Computed values

| Formula | Space group | Method | Average volume per atom [Å³ per atom] |
|---|---|---|---|
| rhombohedral NaClF<sub>2</sub> | R-3m | PBEsol | 15.7 |